We ran HSE06 at r2SCAN's lattice on B on Si's site next to interstitial Cr in diamond cubic Si (space group Fd-3m) (charge 0, C3v symmetry) (remark: further local modes may be missing) and found that its bond length B-Si (the shortest at the defect, 64-site cell, one k-point) is 2.065 Å.